First-principles data

According to rev-vdW-DF2, interstitial C in the subsurface of Ni/Si-terminated NiSi(111) (axes b < a < c, 1.3 C atoms/nm², most stable site up to 2.15 Å deep) (remark: a host atom moved far off its site) has a largest host-lattice atomic displacement u$_{max}$ of 1.49 angstrom and a host-lattice strain energy of 1.37 eV.

At the rev-vdW-DF2 level, the TS for inward diffusion of B at Mo(110) (boron coverage 1.8 nm⁻², connecting the most favorable sites on the surface and at most 2.15 Å beneath it) shows a largest host-lattice atomic displacement u$_{max}$ of 1.32 angstrom and a host-lattice strain energy of 2.50 eV.

At the rev-vdW-DF2 level, subsurface phosphorus occupying an interstitial position in Rh(110) (energetically most favourable site 2.15–4.3 Å into the slab, at 1.6 P atoms per square nanometre) (remark: metastable, as a structure with a displaced host atom lies lower) shows a largest host-lattice atomic displacement u$_{max}$ of 0.39 angstrom and a host-lattice strain energy of 2.76 eV.

According to rev-vdW-DF2, the transition state for diffusion of B into the Al-terminated Al3Ta(110) surface (1.4 B atoms/nm², between its most stable site on the surface and that up to 2.15 Å deep) (remark: the saddle leads to a state with a displaced host atom) has a largest host-lattice atomic displacement u$_{max}$ of 0.86 angstrom and a host-lattice strain energy of 1.59 eV.

At the rev-vdW-DF2 level, the transition state for diffusion of C into the Ru/Si-terminated CsCl-type RuSi(110) surface (θ_C = 1.4 atoms/nm², between the lowest energy minima in the depth ranges 0–2.15 Å and 2.15–4.3 Å) shows a largest host-lattice atomic displacement u$_{max}$ of 0.49 angstrom and a host-lattice strain energy of 1.71 eV.

At the rev-vdW-DF2 level, subsurface oxygen occupying an interstitial position in Si-terminated tetragonal MoSi$_{2}$(112) (areal oxygen concentration 1.2 nm⁻², lowest-energy configuration with the atom in the first 2.15 Å below the surface) shows a largest host-lattice atomic displacement u$_{max}$ of 1.18 angstrom and a host-lattice strain energy of 1.99 eV.

At the rev-vdW-DF2 level, the transition state for diffusion of O into the Al-terminated θ-CuAl2(001) surface (oxygen coverage 1.4 nm⁻², connecting the most favorable sites on the surface and at most 2.15 Å beneath it) shows a largest host-lattice atomic displacement u$_{max}$ of 0.88 angstrom and a host-lattice strain energy of 0.79 eV.

At the rev-vdW-DF2 level, subsurface hydrogen occupying an interstitial position in Ir(111) (H coverage 15.5 atoms/nm² (9 per cell), most weakly bound atom at its most stable subsurface site within 2.15 Å of the surface, the rest staying adsorbed) shows a largest H-induced displacement of a host atom (all H atoms in the cell combined) of 0.22 angstrom and a host-lattice strain energy per cell due to all H atoms of 0.61 eV.

At the rev-vdW-DF2 level, the TS for inward diffusion of H at Ru(10$\bar{1}$0) (θ_H = 1.4 atoms/nm², between the lowest energy minima in the depth ranges 0–2.15 Å and 2.15–4.3 Å) shows a largest host-lattice atomic displacement u$_{max}$ of 0.15 angstrom and a host-lattice strain energy of 0.38 eV.

According to rev-vdW-DF2, atomic O on the Al/Sc-terminated Al3Sc(111) surface (the most weakly bound atom of an adsorbed layer of 10.3 O atoms/nm² (9 per cell), with the others left on the surface, most stable site) (remark: the layer reconstructs the surface, and other reconstructions may be lower) has a largest O-induced displacement of a host atom (all O atoms in the cell combined) of 1.95 angstrom and a host-lattice strain energy per cell due to all O atoms of 3.25 eV.